Simulation summary

Calculations on a single W adatom on Pb-substituted Cu(111) (Pb in 1/4 of the top layer) with transition-state theory on PBEsol with r²SCAN+rVV10's prefactor (remark: not checked against measurements; the adatom is metastable, as it's lower once it enters or rearranges the surface; functionals disagree on its spin; the added element's arrangement is assumed; the prefactor is assumed, and may be tenfold off) yield an exchange rate per path with a surface atom at 25 °C of 2.2e-07 s⁻¹, an exchange rate per path with a surface atom at 100 °C of 0.0015 s⁻¹, an exchange rate per path with a surface atom at 250 °C of 35 s⁻¹ and an exchange rate per path with a surface atom at 400 °C of 9300 s⁻¹. With transition-state theory on RPBE with r²SCAN+rVV10's prefactor, we obtain for a Ti adatom on Rh(100) (remark: the same calculation in r2SCAN+rVV10 missed its lab check on barriers; the prefactor is assumed, and may be tenfold off) an exchange rate per path with a surface atom at 25 °C of 9.4e-07 s⁻¹, an exchange rate per path with a surface atom at 100 °C of 0.0047 s⁻¹, an exchange rate per path with a surface atom at 250 °C of 77 s⁻¹ and an exchange rate per path with a surface atom at 400 °C of 17000 s⁻¹. Calculations on a single Al adatom on Al(111) with Au in a quarter of its top layer with transition-state theory on RPBE with r²SCAN+rVV10's prefactor (remark: not checked against measurements; the added element's arrangement is assumed; the prefactor is assumed, and may be tenfold off; only a scale, as the barrier is under 3 kT) yield an exchange rate per path with a surface atom at 250 °C of 2.7e+11 s⁻¹ and an exchange rate per path with a surface atom at 400 °C of 5.1e+11 s⁻¹. Calculations on a single Ti adatom on Au(111) under 3% of biaxial tension with transition-state theory on PBEsol with r²SCAN+rVV10's prefactor (remark: not checked against measurements; the adatom is metastable, as it's lower once it enters or rearranges the surface; functionals disagree on its spin; the prefactor is assumed, and may be tenfold off; only a scale, as the barrier is under 3 kT) yield an exchange rate per path with a surface atom at 25 °C of 2.1e+11 s⁻¹, an exchange rate per path with a surface atom at 100 °C of 3.8e+11 s⁻¹, an exchange rate per path with a surface atom at 250 °C of 7.4e+11 s⁻¹ and an exchange rate per path with a surface atom at 400 °C of 1.1e+12 s⁻¹. Calculations on a single Ir adatom on Ag(100) with transition-state theory on r²SCAN+rVV10 (remark: this method missed its lab check on barriers; functionals disagree on its spin; the prefactor is assumed, and may be tenfold off) yield an exchange rate per path with a surface atom at 25 °C of 950000 s⁻¹, an exchange rate per path with a surface atom at 100 °C of 2e+07 s⁻¹, an exchange rate per path with a surface atom at 250 °C of 6.2e+08 s⁻¹ and an exchange rate per path with a surface atom at 400 °C of 4.2e+09 s⁻¹. Calculations on a single W adatom on Ag-substituted Ru(0001) (Ag in 1/4 of the top layer) with transition-state theory on PBEsol (remark: not checked against measurements; the added element's arrangement is assumed; the prefactor is assumed, and may be tenfold off) yield an exchange rate per path with a surface atom at 25 °C of 2.2e-29 s⁻¹, an exchange rate per path with a surface atom at 100 °C of 4e-21 s⁻¹, an exchange rate per path with a surface atom at 250 °C of 1e-11 s⁻¹ and an exchange rate per path with a surface atom at 400 °C of 1.7e-06 s⁻¹. Calculations on a single W adatom on Pb-substituted Mo(110) (Pb in 1/4 of the top layer) with transition-state theory on r²SCAN+rVV10 (remark: not checked against measurements; the adatom is metastable, as it's lower once it enters or rearranges the surface; the added element's arrangement is assumed; the prefactor is assumed, and may be tenfold off) yield an exchange rate per path with a surface atom at 25 °C of 2.1e-16 s⁻¹, an exchange rate per path with a surface atom at 100 °C of 9.7e-11 s⁻¹, an exchange rate per path with a surface atom at 250 °C of 0.00027 s⁻¹ and an exchange rate per path with a surface atom at 400 °C of 1.0 s⁻¹.